crystal; case; theory; remark; initial-state contribution to the Ga 1s binding energy shift from the average over Ga atoms in the defect-free film [eV]; Ga 1s binding energy shift without final-state effects, relative to the same atom in the absence of the defect [eV]
melt-quenched amorphous InGaZnO4 (quench rate 270 K/ps); "Ga atom (bonded to 4 O; 2.78 Å from the defect) at an O vacancy (charge 0; the missing O was bonded to 3 In and 1 Ga; nearest metals In at 1.5 Å, In at 2.1 Å, In at 2.4 Å, Ga at 2.8 Å and In at 3.7 Å)"; r²SCAN; "not checked against measurements; a learned potential made the glass; with the core hole its sign may differ"; 0.43; -0.17
a-In–Ga–Zn–O with cation ratio In:Ga:Zn = 3:1:2; "Ga atom (bonded to 4 O; 3.58 Å from the defect) at an O vacancy (charge +2; the missing O was bonded to 1 In and 2 Zn; nearest metals Zn at 2.2 Å, In at 2.6 Å, Zn at 2.9 Å, Zn at 3.2 Å and In at 3.2 Å)"; r²SCAN; "not checked against measurements; a learned potential made the glass; without the cell's charged background, about 0.2 eV higher per unit of positive charge; with the core hole its sign may differ"; 0.52; 0.11
amorphous gallium zinc oxide with an atomic Ga:Zn ratio of 5:1; "Ga atom (bonded to 5 O; 2.59 Å from the defect) at an O vacancy holding two H (charge +2; as one H on metal and a hydroxyl; the missing O was bonded to 2 Ga and 2 Zn; nearest metals Ga at 1.8 Å, Zn at 2.2 Å, Ga at 2.3 Å, Zn at 2.5 Å and Ga at 3.2 Å)"; r²SCAN; "not checked against measurements; a learned potential made the glass; without the cell's charged background, about 0.2 eV higher per unit of positive charge; with the core hole its sign may differ"; 0.38; 0.62
amorphous In-Ga-Zn oxide (In:Ga:Zn = 1:4:1); "Ga atom (bonded to 4 O; 3.43 Å from the defect) at interstitial H (charge +1; as a hydroxyl; nearest metals Ga at 2.5 Å, Ga at 2.5 Å, Ga at 2.7 Å, Ga at 2.7 Å and Ga at 2.8 Å)"; r²SCAN; "not checked against measurements; a learned potential made the glass; without the cell's charged background, about 0.2 eV higher per unit of positive charge; with the core hole its sign may differ"; -0.23; 0.08
a-In–Ga–Zn–O with cation ratio In:Ga:Zn = 2:3:1; "Ga atom (neighbours O at 1.82, 1.84, 1.86 and 1.89 Å; nearest metal Zn at 2.87 Å; 2.94 Å from the defect) at interstitial H (charge +1; as a hydroxyl; nearest metals Ga at 2.4 Å, Ga at 2.7 Å, In at 2.7 Å, Zn at 2.8 Å and Ga at 2.9 Å)"; r²SCAN; "not checked against measurements; a learned potential made the glass; without the cell's charged background, about 0.2 eV higher per unit of positive charge; with the core hole its sign may differ"; -0.15; 0.30
a-In–Ga–Zn–O with cation ratio In:Ga:Zn = 3:1:1; "Ga atom (bonded to 4 O; to 5 O without the defect; 2.96 Å from the defect) at interstitial H (charge +1; as a hydroxyl; nearest metals Ga at 2.4 Å, Zn at 2.7 Å, Zn at 2.8 Å, Zn at 2.9 Å and Ga at 3.0 Å)"; r²SCAN; "not checked against measurements; a learned potential made the glass; without the cell's charged background, about 0.2 eV higher per unit of positive charge; with the core hole its sign may differ"; 0.07; 0.05
a-In–Ga–Zn–O with cation ratio In:Ga:Zn = 2:2:1; "Ga atom (bonded to 4 O; 2.72 Å from the defect) at interstitial H (charge -1; as a hydroxyl; nearest metals In at 2.6 Å, Ga at 2.7 Å, In at 2.8 Å, In at 2.9 Å and In at 2.9 Å)"; r²SCAN; "not checked against measurements; a learned potential made the glass; the structure isn't a minimum in HSE06; metals trap two of the electrons, and in HSE06 such forms are almost never as stable as charge +1; includes a lasting rearrangement of the glass; without the cell's charged background, about 0.2 eV higher per unit of positive charge; with the core hole its sign may differ"; -0.11; 0.01
a-In–Ga–Zn–O with cation ratio In:Ga:Zn = 5:1:3; "Ga atom (bonded to 4 O; 3.72 Å from the defect) at an O vacancy (charge 0; the missing O was bonded to 2 In, 1 Ga and 1 Zn; nearest metals Ga at 1.7 Å, Zn at 1.7 Å, In at 2.5 Å, In at 3.0 Å and Ga at 3.5 Å)"; r²SCAN; "not checked against measurements; a learned potential made the glass; with the core hole its sign may differ"; -0.21; -0.16